DFT results

| compound | symmetry | system | theory | CBM depth below vacuum [eV] |
|---|---|---|---|---|
| rhombohedral Ga₂MgTe₄ | R3̄m, no. 166 | sheet, thickness of 2 layers | HISS | 4.05 |
| monoclinic Hf₃Pt₂Se₁₀ | C2/m, no. 12 | sheet, thickness of 2 layers | r²SCAN+D3(BJ) | 4.80 |